First-principles data

Within transition-state theory on HSE06-D3(BJ)//r2SCAN+rVV10, the reaction O-H* + HfCpCl3 → O-Hf(C5H5)Cl2* + HCl (HfCpCl3 = trichloro(cyclopentadienyl)hafnium) on amorphous SiO2 surface bearing 4.1 OH groups per nm² (1.45 nm² surface unit cell, gas-phase pressure of 10 Pa) (remark: r2SCAN+rVV10 missed its lab check on sticking probabilities; a lower path may exist; one patch of a glass that a learned potential made; the slab has a lower form) is found to have a log10 of the net rate per site in s⁻¹, ignoring competing reactions (150 °C) of 3.8, a log10 of the net rate per site in s⁻¹, ignoring competing reactions (250 °C) of 2.7, a log10 of the net rate per site in s⁻¹, ignoring competing reactions (350 °C) of 1.9 and a log10 of the net rate per site in s⁻¹, ignoring competing reactions (450 °C) of 1.4.
Within transition-state theory on r2SCAN+rVV10, the reaction [C2H3O2]* + Ru(acac)3 → acac* + [C2H3O2]Ru(acac)2 (Ru(acac)3 = tris(acetylacetonato)ruthenium) at a full inhibitor layer of acetic acid (bound by AcOH + NH2* → C2H3O2* + NH3; 4.3 per nm²) on NH2/NH-terminated amorphous Si3N4 (4.3 NH2/nm², 4.3 NH/nm²) (1.16 nm² surface unit cell, gas-phase pressure of 10 Pa) (remark: not checked against measurements; crowded by its periodic images; from a constrained structure, not a true saddle; its edge-sharing tetrahedra may be unusually reactive; one patch of a glass that a learned potential made; the final products' energy is unknown; the slab has a lower form; with estimated vibrations) is found to have a log10 of the net rate per site in s⁻¹, ignoring competing reactions (150 °C) of -41.6, a log10 of the net rate per site in s⁻¹, ignoring competing reactions (250 °C) of -34.4 and a log10 of the net rate per site in s⁻¹, ignoring competing reactions (350 °C) of -29.5.